1. aluminum arsenide (AlAs) (F-43m, no. 216), [100] tensile deformation with full transverse and shear relaxation: r2SCAN energy relative to the unstrained structure at 1% tensile strain 0.6 meV per atom, energy relative to the unstrained structure at 2.5% tensile strain 3.7 meV per atom, energy relative to the unstrained structure at 5% tensile strain 15.2 meV per atom, energy relative to the unstrained structure at 7.5% tensile strain 34.7 meV per atom, energy relative to the unstrained structure at 10% tensile strain 62.4 meV per atom, energy relative to the unstrained structure at 12.5% tensile strain 98.5 meV per atom